Ru4MoHf5 (110) (space group No. 123) (4.5 Å thin film) was studied in PBEsol, where its work function equals 4.07 eV.
Within r2SCAN, the (11-20) surface of V4AuAsN2 (space group P-6m2) (4.5 Å film) is found to have a work function of 4.39 eV.
The (100) surface of Ag3Cu4 (space group I4/mmm) (4.2 Å film) was studied in r2SCAN, where its work function equals 4.14 eV.
B5P2AsSb2 (010) (space group No. 44) (5.1 Å thin film) was studied in r2SCAN+SOC (remark: doubtful), where its work function equals 5.39 eV.
Within LDA, PdIr2Ti3 (110) (space group No. 123) (8.1 Å thin film) is found to have a work function of 3.78 eV.
Within rSCAN, NaCl-type gallium(III) phosphide (001) (10.2 Å thin film) is found to have a work function of 4.89 eV. As measured, GaP (F-43m) has a work function of 4.7 eV.
Within r2SCAN, Ag4BaSb2 (100) (space group No. 136) (12.7 Å thin film) is found to have a work function of 4.21 eV.
MgBa5 (100) (space group No. 12) (20.5 Å thin film) was studied in SOGGA, where its work function equals 2.38 eV.
The (10-10) surface of V2ZnN (space group P63/mmc) (9.9 Å film) was studied in HSE06, where its work function equals 4.11 eV.
Pd7ZrAs2 (100) (space group No. 139) (6.1 Å thin film) was studied in HSE06, where its work function equals 4.36 eV.
Within HSE06, a (100) film of Au5Cu (about 10 Å thick, with Li for the outermost Au) (remark: doubtful: this k-mesh is coarse for a metal) is found to have a work function of 2.97 eV.
Within HSE03+SOC, hexagonal close-packed elemental tin (11-20) (10.1 Å thin film) is found to have a work function of 4.02 eV. In experiments on Sn (γ), the work function is 4.38 eV (outgassed surface, photoelectric threshold).
The (100) surface of Pd3Au3Cu2 (space group Immm) (5.9 Å film) was studied in r2SCAN+SOC, where its work function equals 5.01 eV.
Mn2AsSb (11-20) (space group No. 187) (7.5 Å thin film) was studied in LDA, where its work function equals 4.76 eV.
A film with its surfaces parallel to the (110) planes of Al5Ni (~8 Å thick, outermost Al replaced by Cu) was studied in PBEsol, where its work function equals 4.52 eV.
Within r2SCAN, a film with its surfaces parallel to the (110) planes of AlPt (with a thickness of about 9 Å) is found to have a work function of 4.76 eV.
Au4RhY5 (110) (space group No. 123) (5.0 Å thin film) was studied in HSE06, where its work function equals 3.27 eV.
Within r2SCAN, Pt3BaAs (110) (space group No. 63) (10.9 Å thin film) is found to have a work function of 3.46 eV.
The (110) surface of Eu2RuH6 (space group Fm-3m) (5.2 Å film) was studied in r2SCAN, where its work function equals 2.44 eV.
A film with its surfaces parallel to the (100) planes of SnAuBa (with a thickness of about 10 Å, orientation given in the ordered crystal's own axes) was studied in PBEsol, where its work function equals 3.12 eV.
A film with its surfaces parallel to the (101) planes of Zr2Ge (~10 Å thick, outermost Ge replaced by Fe) was studied in AM05, where its work function equals 2.97 eV.
AlMoTaTi (110) (space group No. 99) (4.6 Å thin film) was studied in GAM, where its work function equals 4.76 eV.
MoTa2O6 (001) (space group No. 136) (8.5 Å thin film) was studied in HSE06 (remark: doubtful), where its work function equals 3.50 eV.
IrMgO4 (001) (space group No. 14) (7.5 Å thin film) was studied in SG4, where its work function equals 5.55 eV.